DFT results

DFT-PBE gives bismuth chromite (R32, rhombohedral) an electron band mass of 1.31 m0.

DFT (LDA) gives a sheet of Bi2Te2Se (+1.6% biaxial strain in its plane) an electron band mass of 0.08 m0.

DFT-PBEsol predicts that YScAlN3 (P3m1) (remark: doubtful: the gap is so narrow that the bands may be inverted) has an electron band mass of 0.27 m0.

r2SCAN+D3(BJ) gives MgCdZnS3 (P3m1, trigonal) ((0001) biaxial strain, ε∥ = +2.4%, ε⊥ = 0) an electron band mass of 0.20 m0.

r2SCAN+rVV10 predicts that Hf2Zr2SnS10 (P-3m1, trigonal) (-0.75% biaxial strain parallel to (0001)) has an electron band mass of 0.61 m0.

DFT-r2SCAN predicts that CsGeI2Br (Pmmm, orthorhombic) has an electron band mass of 0.21 m0.

DFT-PBE predicts that Ba4HfZrTi2O12 (Amm2, orthorhombic) has an electron band mass of 0.78 m0.

DFT-r2SCAN gives BaSnZr2O6 (Pmm2, orthorhombic) an electron band mass of 0.79 m0.

WC gives Pb8S6SeTe (R-3m) (-1% uniaxial strain along [0001]) an electron band mass of 0.13 m0.

GLLB-SC gives tantalum nitride (I4_1md, tetragonal) (-1% biaxial strain parallel to (001)) an electron band mass of 0.48 m0.

DFT-PBEsol predicts that lonsdaleite (C) (P63/mmc) (+2% biaxial strain in the (0001) plane, other dimensions held) has an electron band mass of 0.38 m0. Measurements on unstrained C (diamond, Fd-3m) find an electron mass of 0.386 m_e (single crystal, conductivity, time-resolved cyclotron resonance).

DFT-PBEsol predicts that pyrite-type magnesium ditelluride (+1.5% biaxial strain parallel to (111)) has an electron band mass of 0.44 m0.

revPBE predicts that tin dioxide (P6_222, hexagonal) has an electron band mass of 0.56 m0. In the lab, SnO2 (P42/mnm) shows an electron mass of 0.3 m_e (density-of-states).

GFN1-xTB (tight binding) predicts that SnSi5Ge6 (C2, monoclinic) (+2% biaxial strain parallel to (010)) (remark: doubtful: the gap is so narrow that the bands may be inverted) has an electron band mass of 0.38 m0.

RPBE gives Sr2HfTiO6 (P4/mmm) (at 5 GPa) (remark: doubtful) an electron band mass of 0.65 m0.

DFT-r2SCAN gives CdMnSe2 (Pm, monoclinic) an electron band mass of 0.17 m0.

PBE+D3 predicts that Bi4PO4Cl (C2/m, monoclinic) (remark: doubtful: the gap is so narrow that the bands may be inverted) has an electron band mass of 0.15 m0.

DFT-PBE predicts that Sc2InAl3N6 (Amm2, orthorhombic) (remark: doubtful) has an electron band mass of 0.32 m0.

DFT-PBEsol predicts that Y3Sc2InN6 (Cm) has an electron band mass of 0.23 m0.

DFT-PBEsol gives Sr3ZrTi2O9 (P-3m1, trigonal) (shear strain of +0.75% between the [11-20] and [0001] directions) an electron band mass of 0.58 m0.

revPBE predicts that GaB2As3 (Imm2, orthorhombic) (+0.5% biaxial strain parallel to (001)) has an electron band mass of 0.29 m0.

DFT (LDA) gives lead hafnate (P4mm, tetragonal) an electron band mass of 0.31 m0.

DFT-PBE gives SrPbTi2O6 (P4/mmm) (+2.4% biaxial strain in the (001) plane) (remark: doubtful) an electron band mass of 0.69 m0.

DFT-r2SCAN predicts that tetragonal zirconium oxysulfide (+0.75% biaxial strain parallel to (001)) has an electron band mass of 0.45 m0.

GFN1-xTB (tight binding) gives SnSi6C7 (R3m) (-1.5% uniaxial strain along [0001]) an electron band mass of 0.61 m0.

DFT-PBE gives CsLuSn2O6 (I-42m) an electron band mass of 0.15 m0.

DFT-PBE gives HfSi7C8 (Pm, monoclinic) an electron band mass of 0.44 m0.

RPBE predicts that Ga2BP3 (Imm2) has an electron band mass of 0.35 m0.

DFT-PBE gives InNbO4 (P-4m2) an electron band mass of 0.69 m0.

DFT-r2SCAN predicts that AlB2N3 (Cmc2_1, orthorhombic) (-0.8% biaxial strain parallel to (010)) has an electron band mass of 0.83 m0.

DFT-PBE predicts that SrInAlO4 (R3m, rhombohedral) (lattice parameters set to CaInAlO4 values) has an electron band mass of 0.33 m0.

DFT-PBE predicts that A-lanthana (+2% [0001] uniaxial strain, lateral dimensions fixed) (remark: doubtful) has an electron band mass of 1.52 m0.